First-principles data

Pb₄Se₂SnTe₃ [#44]; r2SCAN meta-GGA; formation energy -0.51 eV/atom
Hg₇MgS₄Se₄ [#156]; DFT-LDA (remark: doubtful: it includes the strain energy of another functional's geometry); formation energy -0.33 eV/atom